Task: estimate the AM05 result for NbO5Ta [Pmc21] ([010] axis strained uniaxially by -1.5%) (remark: doubtful).
Answer: hole effective mass mh* harmonically averaged over directions 4.707 m_e

Task: estimate the DFT-PBEsol result for Li2TaNbO6 [R3] (at 1.5 GPa).
Answer: hole effective mass mh* harmonically averaged over directions 2.117 m_e

Task: estimate the r2SCAN+D3(BJ)-ATM result for HInO [Fddd] (lattice parameters set to InOF values).
Answer: hole effective mass mh* harmonically averaged over directions 1.320 m_e

Q: What does DFT-PBEsol give for CdO4Zn3 [I-42m] (lattice parameters set to MgZn3O4 values) (remark: doubtful: the gap is so narrow that the bands may be inverted)?
A: The hole effective mass mh* harmonically averaged over directions is 0.174 m_e.

Task: estimate the DFT-PBE result for tetragonal O3PbTi (+3% uniaxial deformation along [001], cell otherwise fixed) (remark: doubtful: it relaxed to a cell whose proportions differ from the given one's by over 8%).
Answer: hole effective mass mh* harmonically averaged over directions 0.634 m_e, total energy per atom referenced to zero strain 1.669 meV/atom and uniaxial stress σ (positive in tension) 1.327 GPa

Q: What does WC give for CsPbClBr2 [P4/mmm]?
A: The hole effective mass mh* harmonically averaged over directions is 0.121 m_e.

Task: estimate the RPBE result for GaInO3 [R32] (under biaxial strain of -2.4% in the (0001) plane) (remark: doubtful).
Answer: hole effective mass mh* harmonically averaged over directions 2.576 m_e

Q: What does DFT (LDA) give for alpha-N4Si3 (under biaxial strain of -2.25% in the (0001) plane)?
A: The hole effective mass mh* harmonically averaged over directions is 1.540 m_e.

Task: estimate the DFT-PBE result for KLiTa2O6 [R3].
Answer: hole effective mass mh* harmonically averaged over directions 1.677 m_e

Q: What does DFT-PBEsol give for AsIn3P2 [I-4m2] (under biaxial strain of -0.8% in the (100) plane) (remark: doubtful: the gap is so narrow that the bands may be inverted)?
A: The hole effective mass mh* harmonically averaged over directions is 0.062 m_e.

Q: What does revPBE give for O8SiSn3 [Immm] (under biaxial strain of +2.25% in the (001) plane)?
A: The hole effective mass mh* harmonically averaged over directions is 1.518 m_e.

Q: What does DFT-PBE give for InO6Sr2V [Fm-3m] (remark: doubtful)?
A: The hole effective mass mh* harmonically averaged over directions is 1.209 m_e.

Q: What does DFT (LDA) give for Ga7Te10 [R32]?
A: The hole effective mass mh* harmonically averaged over directions is 1.925 m_e.

Q: What does GLLB-SC give for InGa2P3 [I-4m2] (+2.25% shear strain between [100] and [001])?
A: The hole effective mass mh* harmonically averaged over directions is 0.235 m_e.

Task: estimate the DFT-PBEsol result for Al6GaInN8 [C2/m] (remark: doubtful).
Answer: hole effective mass mh* harmonically averaged over directions 0.514 m_e

Task: estimate the r2SCAN+rVV10 result for As2Ge2Te5 [P-3m1] (+2.4% biaxial strain parallel to (0001), zero out-of-plane strain).
Answer: hole effective mass mh* harmonically averaged over directions 0.182 m_e

Q: What does DFT-PBE give for WO3 [P4/nmm] (remark: doubtful)?
A: The hole effective mass mh* harmonically averaged over directions is 1.654 m_e.

Task: estimate the GLLB-SC result for AlN4Sc3 [P-43m] (+1.5% uniaxial deformation along [110], cell otherwise fixed).
Answer: hole effective mass mh* harmonically averaged over directions 2.721 m_e

Task: estimate the DFT-PBEsol result for HfO8Zr3 [Pmm2] (under biaxial strain of -3% in the (001) plane).
Answer: hole effective mass mh* harmonically averaged over directions 1.091 m_e, total energy per atom referenced to zero strain 38.64 meV/atom and mean in-plane stress (negative in compression) -19.07 GPa

Task: estimate the DFT (r2SCAN) result for In3AlN4 [Pm] (+3% biaxial strain in the (001) plane).
Answer: hole effective mass mh* harmonically averaged over directions 0.252 m_e, total energy per atom referenced to zero strain 20.09 meV/atom and mean in-plane stress (negative in compression) 7.603 GPa

Task: estimate the DFT (LDA) result for Ge2Sc2Te5 [P-3m1].
Answer: hole effective mass mh* harmonically averaged over directions 0.651 m_e

Q: What does PBE+D3(BJ) give for AlGaLa2O6 [P4/mbm]?
A: The hole effective mass mh* harmonically averaged over directions is 1.429 m_e.

Task: estimate the vdW-DF result for MgO6Sn2Zn [Pm] (remark: doubtful).
Answer: hole effective mass mh* harmonically averaged over directions 0.918 m_e

Q: What does revPBE+D3(BJ) give for θ-Al2O3 (under biaxial strain of +1% in the (001) plane)?
A: The hole effective mass mh* harmonically averaged over directions is 3.837 m_e, the total energy per atom referenced to zero strain is 2.338 meV/atom and the mean in-plane stress (negative in compression) is 3.992 GPa.